DFT results

1. dolomite (calcium magnesium carbonate), gap: HSE06, wavelength: 589, thickness: 500: an independent-particle absorption spectrum with spin-orbit coupling (r2SCAN, with HSE06's shift) calculated height of the onset of absorption above the band gap with spin-orbit coupling 0.47 eV, refractive index at 589 nm with spin-orbit coupling 1.64, birefringence at 589 nm with spin-orbit coupling 0.177
2. F₃SSbSn [P1], gap: HSE06, wavelength: 589, thickness: 500: an independent-particle absorption spectrum with spin-orbit coupling (r2SCAN, with HSE06's shift) calculated height of the onset of absorption above the band gap with spin-orbit coupling 0.19 eV, refractive index at 589 nm with spin-orbit coupling 2.17, birefringence at 589 nm with spin-orbit coupling 0.225
3. CdCsSe₃Y [Cmcm], gap: HSE06, wavelength: 589, thickness: 500: an independent-particle absorption spectrum with spin-orbit coupling (r2SCAN, with HSE06's shift) calculated height of the onset of absorption above the band gap with spin-orbit coupling 0.10 eV, refractive index at 589 nm with spin-orbit coupling 2.42, birefringence at 589 nm with spin-orbit coupling 0.168